compound, space group, system, method, nearest-neighbor S-Se distance (charge state +2) [angstrom], magnitude of the S displacement from its lattice site for defect charge +2 [angstrom]
orthorhombic Sb₂Se₃, #62, "substitutional sulfur on the selenium site, at the 4c position, 3 × Sb at ⟨d⟩ = 2.76 Å", r²SCAN+rVV10, 2.29, 0.84